r2SCAN+rVV10 shifted to the HSE06 gap predicts that C7H14Ag2N4S2 (space group P-1) has a static refractive index n(0) of 1.81, a high-frequency dielectric constant ε∞ of 3.29, a 589 nm refractive index of 1.85, an optical birefringence (λ → ∞) of 0.281, a birefringence (λ = 589 nm) of 0.315 and an Abbe coefficient of 29.
r2SCAN+rVV10 shifted to the HSE06 gap gives Na3SnCl6 (space group R3) a static refractive index n(0) of 1.86, a high-frequency dielectric constant ε∞ of 3.46, a 589 nm refractive index of 1.83, an optical birefringence (λ → ∞) of 0.098, a birefringence (λ = 589 nm) of 0.048 and a direct-transition absorption onset at α = 1 × 10⁴ cm⁻¹ of 1.05 eV.